{"formula": "SrAuP", "sg": "P-6m2", "xc": "SCAN", "density of states N(E) averaged over approximately E_F ± 0.2 eV [states/eV per atom]": 0.129}
{"formula": "Ba4BiSbO8", "sg": "Cmmm", "xc": "rev-vdW-DF2", "reciprocal of the direction-averaged inverse hole effective mass [m₀]": 1.088}